Computed values

Compound	Symmetry	Case	Functional	Remark	Surface energy γ [J m-2]
BaIrAlO6	#149	(11-20)-oriented surface, 7.6 Å slab	HSE06	doubtful: it includes the strain energy of another functional's geometry	0.62